Simulation summary

According to r²SCAN+U, K2MoO2(PO4) (Fmm2) has a net magnetization of 0.00 μ_B/atom.
At the r²SCAN+U level, Rb2LiFeCl6 (Fm-3m) shows a net magnetization of 0.00 μ_B/atom.
According to r2SCAN, Sc2Ge (Pnma) has a net magnetization of 0.00 μ_B/atom.
According to r²SCAN+U, BiNiRhO6 (P4_2nm) has a net magnetization of 0.00 μ_B/atom.
According to r²SCAN+rVV10, KCu2TeCl8 (P-1) has a net magnetization of 0.00 μ_B/atom.
At the r2SCAN level, CrFeCo6 (P-6m2) shows a net magnetization of 1.13 μ_B/atom.
At the r2SCAN level, Sc2NiGa (Fm-3m) shows a net magnetization of 0.00 μ_B/atom.
According to r2SCAN, Hf6Co7Ga16 (Fm-3m) has a net magnetization of 0.15 μ_B/atom.
At the r²SCAN+U+rVV10 level, Rb4NaMn3Br12 (Im-3m) shows a net magnetization of 0.70 μ_B/atom.
At the r²SCAN+U+rVV10 level, KCdMnBr5 (C2/c) shows a net magnetization of 0.00 μ_B/atom.
According to r2SCAN, Zr6FeGa2 (P-62m) has a net magnetization of 0.00 μ_B/atom.
At the r²SCAN+rVV10 level, InVTe3 (P2_1/m) shows a net magnetization of 0.00 μ_B/atom.
At the r2SCAN level, PtVS2 (R-3m) shows a net magnetization of 0.00 μ_B/atom.
According to r2SCAN, Ti2Co2Zn (P4/mbm) has a net magnetization of 0.00 μ_B/atom.
According to r2SCAN, CuSeF6 (P-1) has a net magnetization of 0.00 μ_B/atom.
At the r2SCAN level, HfFe4Ge2 (P4_2/mnm) shows a net magnetization of 1.37 μ_B/atom.
According to r2SCAN, Y4FePd (C2/c) has a net magnetization of 0.00 μ_B/atom.
According to r2SCAN, Na2Ca3US6 (C2/m) has a net magnetization of 0.00 μ_B/atom.
According to r²SCAN+rVV10, La5Sb2Te2 (Cmce) has a net magnetization of 0.11 μ_B/atom.
According to r²SCAN+rVV10, KCr5Te8 (C2/m) has a net magnetization of 1.07 μ_B/atom.
At the r2SCAN level, Ba2Au2SnAs (P-6m2) shows a net magnetization of 0.04 μ_B/atom.
At the r2SCAN level, FeGaAl (Pmmm) shows a net magnetization of 0.00 μ_B/atom.
According to r²SCAN+U+rVV10, FeI2Br (Imm2) has a net magnetization of 0.00 μ_B/atom.
At the r2SCAN level, LaNi4Au (P-6m2) shows a net magnetization of 0.22 μ_B/atom.